Within r²SCAN+rVV10, a single Co adatom on Ta(110) with Ge in a quarter of its top layer (remark: probably depends on the cell's size; the clean slab's structure differs between functionals; the added element's arrangement is assumed) is found to have a nearest-neighbor Ta distance at the saddle point of the minimum-barrier hop of 2.35 angstrom, a hTS of the easiest hop (zero at the clean surface's outermost atom) of 1.83 angstrom, a net atomic charge from Bader analysis at the saddle of the easiest hop of -0.39 e and an absolute Hirshfeld spin moment of the adatom at the saddle point of the easiest hop of 1.92 Bohr magnetons.